With r²SCAN+rVV10//rev-vdW-DF2, we obtain for HCOO adsorbed on Rh(100) (surface cell area 1.16 nm²) (remark: a forced packing, past saturation) a mean formation energy per adsorbate (11.2 per nm², against H2O(g), CH4(g) and H2(g)) of 2.33 eV and a mean formation energy per adsorbate (12.0 per nm², against H2O(g), CH4(g) and H2(g)) of 2.59 eV.
Calculations on F adlayer on the Al-terminated NiAl(100) surface (surface cell area 1.0 nm²) with r²SCAN+rVV10//rev-vdW-DF2 (remark: not checked against measurements) yield a mean formation energy per adsorbate (16.1 per nm², against F2(g)) of -4.81 eV.
With rev-vdW-DF2, we obtain for an adlayer of NH on Ir(100) (1.19 nm² cell) (remark: lies above a mixture of thinner and denser layers in rev-vdW-DF2) a mean formation energy per adsorbate (11.8 per nm², against NH3(g) and H2(g)) of 0.33 eV.
With rev-vdW-DF2, we obtain for the Al(CH₃)-covered Al/Cu-terminated η2-CuAl(001) surface (axes b < c < a) (surface cell area 1.23 nm²) (remark: not checked against measurements; the surface itself rearranges; at best metastable in rev-vdW-DF2) a mean formation energy per adsorbate (11.4 per nm², against Al(s), CH4(g) and H2(g)) of 0.69 eV.
With RPBE//rev-vdW-DF2, we obtain for P* adlayer on Al/Cu-terminated θ-CuAl₂(101) (surface cell area 1.41 nm²) (remark: not checked against measurements; the surface itself rearranges; may be far too high, as forms that rebuild the surface were set aside) a mean formation energy per adsorbate (10.7 per nm², against PH3(g) and H2(g)) of -0.26 eV and a mean formation energy per adsorbate (12.8 per nm², against PH3(g) and H2(g)) of -0.17 eV.
Calculations on atomic O overlayer on the Al-Ru co-terminated (110) face of RuAl (surface cell area 1.01 nm²) with r²SCAN+rVV10//rev-vdW-DF2 (remark: not checked against measurements; the surface itself rearranges; lies above a mixture of thinner and denser layers in rev-vdW-DF2; may be far too high, as forms that rebuild the surface were set aside; the slab's lower magnetic state isn't used) yield a mean formation energy per adsorbate (13.8 per nm², against O2(g)) of -3.09 eV.
With rev-vdW-DF2, we obtain for an adlayer of MeCp on Si-terminated HfSi(210) (axes b < c < a) (surface cell area 2.14 nm²) (remark: not checked against measurements; a forced packing, past saturation) a mean formation energy per adsorbate (4.2 per nm², against CH4(g) and H2(g)) of 5.95 eV.
With optB88-vdW//rev-vdW-DF2, we obtain for an adlayer of atomic Ni on Ni/Si-terminated NiSi(010) (axes b < a < c) (surface cell area 1.16 nm²) (remark: not checked against measurements) a mean formation energy per adsorbate (0.9 per nm², against Ni(s)) of -0.39 eV.
Calculations on an adlayer of Cp on Si/Ti-terminated C54-TiSi2(131) (axes a < b < c) (surface cell area 1.84 nm²) with rev-vdW-DF2 (remark: not checked against measurements) yield a mean formation energy per adsorbate (0.5 per nm², against CH4(g) and H2(g)) of 3.81 eV, a mean formation energy per adsorbate (1.1 per nm², against CH4(g) and H2(g)) of 3.81 eV, a mean formation energy per adsorbate (1.6 per nm², against CH4(g) and H2(g)) of 3.87 eV, a mean formation energy per adsorbate (2.2 per nm², against CH4(g) and H2(g)) of 4.04 eV, a mean formation energy per adsorbate (2.7 per nm², against CH4(g) and H2(g)) of 4.34 eV and a mean formation energy per adsorbate (3.3 per nm², against CH4(g) and H2(g)) of 4.58 eV.
Calculations on an adlayer of MoCp on Si-terminated Mo5Si3(110) (surface cell area 1.01 nm²) with rev-vdW-DF2 (remark: not checked against measurements; at best metastable in rev-vdW-DF2; a forced packing, past saturation; the program warned about an electronic state) yield a mean formation energy per adsorbate (6.0 per nm², against Mo(s), CH4(g) and H2(g)) of 6.40 eV.
Calculations on an Al-terminated D023-ZrAl₃(110) slab with adsorbed atomic H (surface cell area 1.47 nm²) with r²SCAN+rVV10//rev-vdW-DF2 (remark: not checked against measurements) yield a mean formation energy per adsorbate (0.7 per nm², against H2(g)) of -0.32 eV, a mean formation energy per adsorbate (4.1 per nm², against H2(g)) of -0.31 eV, a mean formation energy per adsorbate (6.1 per nm², against H2(g)) of -0.28 eV, a mean formation energy per adsorbate (8.2 per nm², against H2(g)) of -0.25 eV, a mean formation energy per adsorbate (12.2 per nm², against H2(g)) of -0.15 eV and a mean formation energy per adsorbate (20.4 per nm², against H2(g)) of -0.10 eV.
With r²SCAN+rVV10//rev-vdW-DF2, we obtain for an adlayer of TiCp on Si/Ti-terminated Ti5Si3(0001) (surface cell area 1.44 nm²) (remark: not checked against measurements; run without spin, with rev-vdW-DF2's change with spin added) a mean formation energy per adsorbate (2.1 per nm², against Ti(s), CH4(g) and H2(g)) of 3.80 eV and a mean formation energy per adsorbate (3.5 per nm², against Ti(s), CH4(g) and H2(g)) of 4.29 eV.
Calculations on an adlayer of C2H5 on Al-terminated Ni2Al3(10-11) (1.21 nm² cell) with optB88-vdW//rev-vdW-DF2 (remark: not checked against measurements) yield a mean formation energy per adsorbate (0.8 per nm², against CH4(g) and H2(g)) of 0.40 eV, a mean formation energy per adsorbate (2.5 per nm², against CH4(g) and H2(g)) of 0.44 eV, a mean formation energy per adsorbate (3.3 per nm², against CH4(g) and H2(g)) of 0.44 eV, a mean formation energy per adsorbate (4.1 per nm², against CH4(g) and H2(g)) of 0.45 eV, a mean formation energy per adsorbate (5.0 per nm², against CH4(g) and H2(g)) of 0.56 eV and a mean formation energy per adsorbate (5.8 per nm², against CH4(g) and H2(g)) of 0.66 eV.